Calculated properties

| formula | case | functional | remark | vertical level above valence band of ZnO (charge 0 to -1) [eV] | relaxation energy after the vertical transition (charge 0 to -1) [eV] | mass-weighted displacement ΔQ between the charge states (0/-1) [amu^½ Å] |
|---|---|---|---|---|---|---|
| interstitial H near the interface of amorphous Al2O3 on ZnO(11-20) | amorphous Al2O3 layer, 2.7 Å away from interface 1, bonded to 1 oxygen when the charge is +1 and to 2 aluminum when it is -1 | HSE06 | one site in one model; a metastable level; not converged with the cell's size; this method missed its lab check; includes rebonding | 3.07 | 1.86 | 5.5 |